DFT results

Task: estimate the SevenNet-l3i5 (machine-learned potential) result for AuGaSeS (space group C2).
Answer: compression modulus 22 GPa

Q: What does PET-OMAD-S (machine-learned potential) give for PNO (space group Cc)?
A: The directionally averaged lattice thermal conductivity κ$_L$ at 300 K is 37.77 W/(m·K) and the directionally averaged lattice thermal conductivity at 300 K without isotope scattering is 37.81 W/(m·K).